First-principles data

compound & space group & theory & G [GPa] & Young's modulus [GPa] & Poisson ratio (ν) & density [g cm⁻³] & inverse volume compressibility [GPa] & universal elastic anisotropy (A$_{U}$) \\
\hline
Ni5 O24 P6 V1 & R3, no. 146 & r2SCAN+U & 50.6 & 132 & 0.30 & 3.60 & 110 & 0.09 \\
Ca1 P2 Sn2 & R$\bar{3}$m, no. 166 & r2SCAN+rVV10 & 37.6 & 91.4 & 0.21 & 4.65 & 51.0 & 1.5 \\